Computed values

[vdW-DF-cx] baddeleyite-type NbNO (P21/c), (010) facet, 5.0-Å-thick slab: electron affinity = 2.15 eV
[PBE+D3(BJ)] rhombohedral Ga2TeSe (R3m), nanosheet, 2 monolayers (remark: doubtful): electron affinity = 4.55 eV
[DFT (PBEsol)] orthorhombic InAl2P2As (Imm2), (100) facet, 4.0-Å-thick slab: electron affinity = 3.77 eV
[DFT (PBEsol)] monoclinic B4N3P (Cm), (010) facet, 3.9-Å-thick slab: electron affinity = 4.97 eV
[PBE+D3(BJ)] orthorhombic La2OS2 (Pnma), (010) facet, 6.1-Å-thick slab: electron affinity = 2.64 eV
[PBE0@PBE] trirutile MgTa2O6, (001) facet, 18.4-Å-thick slab: electron affinity = 3.74 eV
[r2SCAN meta-GGA] 1T-PtSe2, nanosheet, 1-layer slab: electron affinity = 4.38 eV
[PBE+D3(BJ)] orthorhombic WMoS4 (Pmmn), nanosheet, 2 monolayers: electron affinity = 4.09 eV
[HSE06@PBE] orthorhombic Cd3SeTe2 (Imm2), (100) facet, 6.8-Å-thick slab: electron affinity = 3.56 eV
[rev-vdW-DF2] GeSb2Te4 (R3m), sheet, 1 layer (remark: doubtful): electron affinity = 4.38 eV
[revPBE] In3AsSb2 (P3m1), (11-20) surface, 4.5 Å film: electron affinity = 3.32 eV
[DFT (PBEsol)] corundum-type In2O3, (0001) facet, 4.8-Å-thick slab: electron affinity = 4.41 eV [expt.: In2O3 (Ia-3): electron affinity 4.45 eV]
[LAK] R8 Si (R-3), (11-20) facet, slab thickness 11.8 Å, H-passivated: electron affinity = 3.71 eV
[DFT (PBE)] orthorhombic KCNS, (010) facet, 16.4-Å-thick slab: electron affinity = 1.76 eV
[DFT (PBEsol)] trigonal InGaN2 (P3m1), (11-20) facet, 10.0-Å-thick slab: electron affinity = 4.57 eV
[PBE+D3(BJ)] rhombohedral Bi2Te3 (R-3m), nanosheet, 3 monolayers: electron affinity = 4.45 eV [expt.: Bi2Te3 (R-3m): electron affinity 5.2 eV]
[r²SCAN+rVV10] hexagonal WSeTe (P63mc), nanosheet, 3 monolayers (remark: doubtful): electron affinity = 3.38 eV
[HSE06 hybrid DFT] wurtzite CdS, (11-20) facet, 8.4-Å-thick slab: electron affinity = 3.92 eV [expt.: CdS (P63mc): electron affinity 4.5 eV]
[DFT-LDA] rhombohedral Ga2Al2PAs3 (R3m), (11-20) facet, 9.8-Å-thick slab: electron affinity = 4.69 eV
[revPBE+D3] tetragonal GeO2, (110) facet, 12.5-Å-thick slab: electron affinity = 6.33 eV
[DFT-LDA] orthorhombic SnGeO4 (Cmmm), (010) facet, 13.1-Å-thick slab: electron affinity = 6.84 eV
[rVV10] monoclinic Hf2S3Se (Cm), nanosheet, 2 monolayers: electron affinity = 5.28 eV
[DFT-LDA] bronze-phase TiO2, (001) facet, 19.0-Å-thick slab: electron affinity = 4.52 eV [expt.: TiO2 (phase not stated): electron affinity 3.9 eV]
[DFT (PBEsol)] Al4InGaSe6, nanosheet (remark: doubtful): electron affinity = 3.92 eV